First-principles data

Zr3Rh2Sn3 in P-62m by r²SCAN → atomic volume 20.2 Å^3/atom
HoIrSn in #189 by r²SCAN → modulus of rigidity (G) 46.6 GPa, Young's modulus 125 GPa, ν 0.34, crystallographic density Dx 12.7 g/cm3, bulk modulus B 132 GPa, universal anisotropy index A^U 1.0